Calculated properties

diamond cubic elemental silicon (Fd-3m, cubic), Si–Bi complex (Si_i–Bi_Si), charge -1, Cs symmetry, atom: the defect's Si, with 4 Si and 1 Bi as neighbours / HSE06 at r2SCAN's lattice (remark: further local modes may be missing) / Einstein frequency along the stiffest axis (all other atoms fixed, 64-site supercell, single k-point): 390 cm-1
β-Si3N4 (P63/m), Si on N's site next to a vacancy of N, charge +1, C1 symmetry, atom: the defect's Si, with 1 N and 3 Si as neighbours / DFT-r2SCAN / Einstein wavenumber ν̃_E in the stiffest direction with the remaining atoms held fixed: 532 cm-1 / single-atom vibrational frequency along the axis of intermediate stiffness with all other atoms frozen: 520 cm-1 / Einstein wavenumber along the softest principal axis (all other atoms fixed): 350 cm-1
4H-SiC (P63mc), O on C's site next to P on C's site, 4H polytype, charge +1, C1 symmetry, atom: the defect's O, with 2 Si as neighbours / HSE06 at r2SCAN's lattice / Einstein wavenumber ν̃_E in the stiffest direction with the remaining atoms held fixed: 790 cm-1
baddeleyite-type hafnium dioxide, N–Ti complex (N_i–Ti_Hf), charge +3, C1 symmetry, atom: the defect's N, with 3 O, 1 Ti and 2 Hf as neighbours / DFT-r2SCAN (remark: the structure may be metastable in r2SCAN) / Einstein wavenumber ν̃_E in the stiffest direction with the remaining atoms held fixed: 876 cm-1 / single-atom vibrational frequency along the axis of intermediate stiffness with all other atoms frozen: 722 cm-1 / Einstein wavenumber along the softest principal axis (all other atoms fixed): 654 cm-1
quartz (silicon dioxide) (P3221, trigonal), Na–C complex (Na_i–C_O), charge -1, C1 symmetry, atom: the defect's C, with 3 Si as neighbours / PBEsol at r2SCAN's lattice / Einstein wavenumber ν̃_E in the stiffest direction with the remaining atoms held fixed: 1026 cm-1